{"formula": "amorphous oxide of In and Ga in the atomic ratio 3:1", "case": "O atom (bonded to 2 In and 2 Ga; 3.59 Å from the defect) at an O vacancy holding one H (charge +1; as H on metal; the missing O was bonded to 3 In and 1 Ga; nearest metals Ga at 1.8 Å, In at 2.3 Å, In at 2.4 Å, In at 2.8 Å and In at 3.7 Å)", "xc": "LAK on r2SCAN geometries", "remark": "such values missed their lab check; a learned potential made the glass", "¹⁷O quadrupole coupling constant (C_Q) [MHz]": 1.93}
{"formula": "zinc-blende SiGe", "sg": "F-43m", "case": "interstitial Ge, an ordered alloy, charge +1, spin 1/2, about Cs symmetry, nucleus: Si with 4 Ge at 2.40 to 2.41 Å, 4.62 Å from the atom with the most spin", "xc": "HSE06 hybrid DFT", "remark": "this charge is never the stable one; the isotropic part lacks core polarization", "smallest-magnitude principal value of the ²⁹Si hyperfine tensor [MHz]": -65.3, "²⁹Si principal hyperfine coupling constant (intermediate in magnitude) [MHz]": -65.5, "²⁹Si HF tensor principal value A_ii (largest in magnitude) [MHz]": -75.0}
{"formula": "(101)-oriented alpha-cristobalite SiO₂ with 4.9 Q3 Si-OH surface sites per nm²", "case": "band of the bend of OH bonded to Hf and Si (mixed with the bend of OH bonded to Si; motion of the slab's own bonds; 2 modes per cell) at the reacting site after the step Hf-O-H* + SiH3(NiPr2) → Hf-O-SiH3* + HNiPr2 (earlier: HfCl4 binds at O-H and loses Cl as HCl, then H2O replaces the grafted group's Cl with OH, releasing HCl (three times)), cell area 1.6 nm²", "xc": "r2SCAN+rVV10", "remark": "such values missed their lab check in r2SCAN+rVV10; the product may have lower forms", "minimum harmonic wavenumber among the band's modes [cm⁻¹]": 993, "ω_harm (highest mode of the band) [cm⁻¹]": 1012, "vibrational wavenumber (harmonic, probing field normal to the surface) [cm⁻¹]": 996, "harmonic wavenumber for an electric field parallel to the surface [cm⁻¹]": 1006}
{"formula": "oxygen vacancy (V_O) in amorphous InGaZnO₄ quenched at 270 K/ps", "case": "O-site average, CN(O–Ga) = 3", "xc": "r2SCAN meta-GGA", "remark": "a learned potential made the glass; not checked against measurements", "E − ⟨E⟩ over O sites at q = +2 [eV]": -0.18}
{"formula": "bare copper(111)", "case": "H2O adsorbed on a full inhibitor layer of 2,2,6,6-tetramethyl-3,5-heptanedione (enol) (bound by Hthd → C11H19O2* + ½ H2; 1.3 per nm²), 1.48 nm² supercell", "xc": "transition-state theory on r2SCAN+rVV10", "remark": "this method missed its lab check on layers' densities and losses; includes a rearrangement of the surface", "k_B T² d ln k_des/dT for molecular desorption at 250 °C [eV]": 0.61, "log10(ν_des / s⁻¹) for desorption of the intact molecule at 250 °C": 16.3, "log10 k_des (k_des in s⁻¹) for desorption of the intact molecule at 150 °C": 9.1, "log10 k_des (k_des in s⁻¹) for desorption of the intact molecule at 250 °C": 10.5, "log10 k_des (k_des in s⁻¹) for desorption of the intact molecule at 350 °C": 11.4, "log10 k_des (k_des in s⁻¹) for desorption of the intact molecule at 450 °C": 12.0}
{"formula": "(2×1)-reconstructed Si(100) surface with each dimer atom capped by a single H", "case": "etch step (*Si)2(*SiH)SiH + HCl(g) → (*Si)(*SiH)SiHCl + *SiH (HCl breaking the Si-Si back bond; biaxially strained by +2%), 1.23 nm² surface cell", "xc": "transition-state theory on RPBE//r2SCAN+rVV10", "remark": "r2SCAN+rVV10 missed its lab check on barriers", "log10 of the reaction rate per free site in s⁻¹ from the gas phase at 1 Torr and 25 °C": -24.3, "log10 of the reaction rate per free site in s⁻¹ from the gas phase at 1 Torr and 250 °C": -12.5, "log10 of the reaction rate per free site in s⁻¹ from the gas phase at 1 Torr and 600 °C": -6.1}
{"formula": "Si₂Ti", "sg": "Fddd", "case": "magnesium incorporated on the titanium sublattice (MgTi), axes labelled so that c > b > a", "xc": "r2SCAN + defect scattering theory", "remark": "not checked against measurements", "Δρ_0,avg/c in the dilute limit [μΩ cm per at.%]": 29.8, "a-axis residual resistivity per atomic percent in the dilute limit [μΩ cm per at.%]": 31.6, "dρ_0,b/dc (c → 0) [μΩ cm per at.%]": 27.5, "c-axis residual resistivity per atomic percent in the dilute limit [μΩ cm per at.%]": 30.3}
{"formula": "the Nb adatom on Al-terminated D022 Al3Nb(001)", "case": "ideal cut, lowest-energy termination", "xc": "RPBE", "remark": "the same calculation in r2SCAN missed its lab check on pure metals' adatoms; its lowest form is Nb on Al's site plus Al adatom; uses lower magnetic states in which it wasn't relaxed; this ideal face wouldn't be stable in equilibrium", "migration activation energy [eV]": 2.23, "Arrhenius activation energy for diffusion (formation + migration), stoichiometric material at 300 °C [eV]": 3.20, "saddle-point energy relative to the unreconstructed defect [eV]": 0.87}
{"formula": "Ca4Ni4Ge3", "sg": "Cmcm", "case": "r2SCAN structure, axes a < b < c", "xc": "HSE06 + Boltzmann transport with a constant relaxation time", "remark": "the same calculation in r2SCAN missed its lab check on Hall coefficients for a constant mean free path; so anisotropic that a polycrystal's value can lie far from the mean", "ordinary R_H (B ∥ a, B → 0, 295 K) [×10⁻¹⁰ m³/C]": -21.8, "ordinary low-field Hall coefficient R_H for B ∥ b at 295 K (negative for electrons) [×10⁻¹⁰ m³/C]": 2.59, "weak-field ordinary Hall constant at 295 K for a c-axis field (positive if hole-like) [×10⁻¹⁰ m³/C]": -1.21, "ordinary Hall effect (OHE) coefficient averaged over orientations at 295 K (weak field, negative for electrons) [×10⁻¹⁰ m³/C]": -6.82}
{"formula": "the first transition state in the aqueous cleavage of the Si-O bond of Si(OSiH3)2(OH)-OSiH3 (a cluster model of SiO2) by water (helped by H3PO4)", "case": "3 further explicit waters, etchant at 1 mol/L, associative path; at this point: Si-O forms", "xc": "B3LYP-D4/C-PCM", "Si–O distance to the leaving group [Å]": 1.633, "imaginary frequency magnitude [cm⁻¹]": 87, "d(Si–O) of the forming bond [Å]": 2.220, "angle of the bond being formed to the leaving-group bond [deg]": 80}
{"formula": "reaction CH₂CHCO* + O* → CH₂CCO* + OH* on the Rh(111) surface", "xc": "harmonic transition-state theory on RPBE//rev-vdW-DF2", "log10 of the site-normalized forward rate constant in s⁻¹ at unit coverages, 200 °C": -1.0, "log10 of the site-normalized forward rate constant in s⁻¹ at unit coverages, 300 °C": 1.7, "log10 of the site-normalized forward rate constant in s⁻¹ at unit coverages, 400 °C": 3.6, "log10(k_rev/s⁻¹) at 300 °C, per site at unit coverages": 3.4}
{"formula": "Al-doped m-ZrO₂ (P21/c), 18.8 cat% Al, with 4.69% compensating O vacancies", "case": "stress-free, Zr₂₆Al₆O₆₁ SQS supercell, one configuration", "xc": "HSE06 on r2SCAN+rVV10 geometries", "remark": "not checked against measurements", "calculated bandgap energy (counting any defect levels) [eV]": 5.20}
{"formula": "MoSi₂", "sg": "I4/mmm", "case": "boron incorporated on the silicon sublattice (BSi)", "xc": "RPBE + defect scattering theory", "remark": "not checked against measurements; only the initial slope, as a whole at.% may add far less; may not be converged with the cell's size", "Δρ_0,avg/c in the dilute limit [μΩ cm per at.%]": 13.0}
{"formula": "the gas-phase dissociative ionization e⁻ + COCl2 → CCl2⁺ + O + 2 e⁻", "xc": "PBE0-D3(BJ)//ωB97X-D3(BJ)", "remark": "not checked against measurements", "reaction threshold energy from thermochemistry at 0 K [eV]": 16.21}
{"formula": "surface reaction CpAl(CH₃CH(CH₂)CH₃)2(ads) → CpAl(CH₃CH(CH₂)CH₃)(ads) + CH₃CH(CH₂)CH₃(ads) on Al/Co-terminated CoAl(110)", "xc": "harmonic transition-state theory on optB88-vdW//rev-vdW-DF2", "remark": "the same calculation in rev-vdW-DF2 missed its lab check on barriers; the program warned about an electronic state", "log10(k_rev/s⁻¹) at 300 °C, per site at unit coverages": 4.4}
{"formula": "4H-CSi", "case": "hydrogen in an interstitial position next to a carbon antisite on the silicon site (Hᵢ–C_Si), 4H structure, net charge 0, Cs-symmetric geometry", "xc": "HSE06 at r2SCAN's lattice", "length of the shortest H–C bond at the defect center [Å]": 1.096, "average C–C bond length over 3 bonds to the defect C [Å]": 1.571}